1. interstitial H in amorphous In-Ti oxide (In:Ti = 5:1), 155-atom sample no. 5: HSE06 (remark: a learned potential made the glass; not checked against measurements; the RPA puts such levels lower in energy) E_CBM − ε(+1/-1) for the lowest-energy site at each q (hydride only at q = -1) -0.92 eV, defect level +1/-1 below EC (positive = below the CBM), with each charge state at its minimum-energy site -0.56 eV
2. gallium zinc oxide (amorphous, 1 Ga per 1 Zn), O atom (neighbours Ga at 1.89 Å (which has 5 O), Ga at 1.91 Å (5 O), Zn at 2.09 Å (4 O), Zn at 2.32 Å (5 O); 3.71 Å from the defect) at an O vacancy (charge +2; the missing O was bonded to 1 Ga and 3 Zn; nearest metals Ga at 2.1 Å, Zn at 2.7 Å, Zn at 2.8 Å, Zn at 2.9 Å and Ga at 3.2 Å): r2SCAN (remark: such values missed their lab check; a learned potential made the glass; includes a lasting rearrangement of the glass; the sign means little, as η is near 1) NQCC C_Q for ¹⁷O 4.94 MHz, electric-field-gradient (EFG) asymmetry η 0.88
3. clean (111) surface of iridium, surface Ir atom (bonded to 9 Ir, and to N of the adsorbate; 0.1 Å above the adsorbate-free surface's top heavy atom) beside reacted SiH2(NEt2)2 (split into C8H20N2Si (on Ir) and 2 × H (on Ir)), adsorbed at an areal density of 0.63/nm²: r2SCAN on r2SCAN+rVV10 geometries (remark: other products may be lower) ground-state Bader charge of Ir 0.08 e, net Bader charge of the core-ionized iridium atom, core-hole charge included -0.07 e
4. 4H-silicon carbide [P6₃mc], germanium substituting for silicon neighboring a carbon monovacancy, lowest-energy structure taken separately for each charge: HSE06 (remark: not checked against measurements) change in defect formation energy at -1.5% volumetric strain under hydrostatic deformation, charge state 0 3 meV, change in defect formation energy at +1.5% volumetric strain under hydrostatic deformation, charge state 0 -12 meV, formation energy at -2% (001) biaxial strain relative to the unstrained crystal, q = 0 -106 meV, formation energy at +2% (001) biaxial strain relative to the unstrained crystal, q = 0 -63 meV, E_form(ε = -1%) − E_form(ε = 0), uniaxial σ ∥ [100], q = 0, lowest-energy orientation -127 meV, E_form(ε = +1%) − E_form(ε = 0), uniaxial σ ∥ [100], q = 0, lowest-energy orientation -61 meV
5. α-SiO₂ (cristobalite) (101) with 4.9 surface Si-CH₃ moieties per nm², etch step (*O)3Si(CH3) + HF(g) + H2O(g) → (*O)2SiF(CH3) + *OH + H2O(g) (HF breaking the Si-O back bond, with H2O as the proton's relay), computational cell spanning 1.63 nm² in the surface plane: HSE06-D3(BJ)//r2SCAN+rVV10 (remark: r2SCAN+rVV10 missed its lab check on barriers; a better way to the gas may need less) overall activation energy (maximum energy rise from any state to any later state, desorption included) 1.46 eV
6. monoclinic gallium oxide, molybdenum substituting for gallium, Ga site surrounded by 6 O atoms averaging 2.00 Å away, m_tot(q = +2) = 1 μB, m_tot(q = +1) = 2 μB: DD-r2SCAN (remark: such values missed their lab check) vertical emission energy for radiative electron capture at charge state +2 1.93 eV, vertical optical transition energy for electron ionization at q = +1 4.08 eV
7. clean (110) surface of tungsten, C atom (bonded to H and 2 C, and to 2 W of the surface; one of 3 alike) of intact adsorbed (benzene)(1,3-cyclohexadiene)ruthenium, adsorbed at an areal density of 0.88/nm²: r2SCAN+rVV10 (remark: partly dissociated, with a bond stretched by over 18%) d_C-H 1.09 Å, minimum bond distance r_min(C–C) 1.46 Å, max. C-C bond distance 1.49 Å, minimum adsorbate–substrate bond length d(C–W) 2.46 Å, longest C–W(surf) bond length 2.49 Å, height above the topmost non-hydrogen atom of the adsorbate-free surface 2.1 Å
8. rhodium aluminide [Pm3̄m], copper substituting for aluminum: r2SCAN partial charge on copper from Bader analysis 0.14 e, atomic magnetic moment of copper 0 Bohr magnetons, relaxation volume -1.6 Å3, shortest copper-rhodium distance 2.61 Å, shortest copper-aluminum distance 2.94 Å